SrF₂(110)/Ba₂CaWO₆(112) interface
functional: r²SCAN+rVV10
interfacial work of separation: 1.20 J m⁻²
shortest interfacial contact distance: 2.30 Å
interface dipole barrier: -0.226 eV

hexagonal CdSe(0001)A/Ge₂Sb₂Te₅(0001) heterointerface, lattice match 2
functional: r²SCAN+rVV10 with HSE06 band edges
VBO (CdSe relative to Ge₂Sb₂Te₅): -0.511 eV
CBO (CdSe relative to Ge₂Sb₂Te₅): 0.614 eV

CaCN₂(011̄2)/Sb₂S₃(100) interface
functional: r²SCAN+rVV10
interfacial work of separation: 0.324 J m⁻²
shortest interfacial contact distance: 2.91 Å
interface dipole barrier: -0.673 eV

ZrTe in I41md
functional: r2SCAN
E_f: -1.03 eV atom⁻¹

BaCdAsF in P4/nmm
functional: HSE06
calculated band-gap energy: 1.65 eV

TaC(100)/Mo₃Te₄(101̄1) interface
functional: r²SCAN+rVV10
interfacial work of separation: 1.03 J m⁻²
shortest interfacial contact distance: 2.74 Å
contact potential difference Φ(TaC) − Φ(Mo₃Te₄): -1.44 eV

film of NbP(103) on cubic ZnS(110), lattice match 2
functional: r²SCAN+rVV10 with HSE06 band edges
remark: this method failed a lab check: a barrier's change between two metals on one substrate
electron injection barrier: 1.60 eV
hole injection barrier: 1.80 eV

F-43m ZnS(110) on Pnma LaRhO3(100)
functional: r²SCAN+rVV10 with HSE06 band edges
VBO (ZnS relative to LaRhO₃): -0.832 eV
CBO (ZnS relative to LaRhO₃): 0.426 eV